Simulation summary

## YTl2InCl6 (R3)
DFT-PBEsol results
total (electronic + ionic) dielectric constant: 12.3

## Na2HgTe2 (I4/mmm)
r²SCAN+D3(BJ) results
total (electronic + ionic) dielectric constant: 7.7